crystal	symmetry	case	method	result
Mn3Pt	Pm-3m	-	PET-OMat-S (machine-learned potential)	atomic volume 13.1 Å3/atom
Cd3Zn2Te5	Imm2	-	HSE06 hybrid DFT	m<sub>e</sub>* 0.10 mₑ
GaAl<sub>4</sub>N<sub>5</sub>	I4/m	-	AK13	m<sub>e</sub>* 0.54 mₑ
TaPt	P4/nmm	-3% biaxial strain in the (100) plane	MS-B86bl	atomic volume 16.2 Å3/atom
KNaCaSn	F-43m	-	GGA-PBEsol	theoretical minimum direct energy gap 1.032 eV
Na<sub>2</sub>LiInBr<sub>2</sub>Cl<sub>4</sub>	P1	-	r²SCAN+D3(BJ)-ATM	orientationally averaged electronic relative permittivity ε<sub>r</sub>,∞ 2.782; directionally averaged long-wavelength refractive index 1.668
Sc<sub>2</sub>YN<sub>3</sub>	Cmcm	using the Sc<sub>2</sub>InN<sub>3</sub> cell parameters	HSE06 hybrid DFT	theoretical minimum direct energy gap 0.925 eV
InB<sub>2</sub>As<sub>2</sub>Sb	Imm2	-	r2SCAN meta-GGA	density of states N(E) averaged over approximately E<sub>F</sub> ± 0.2 eV 0.226 states/eV per atom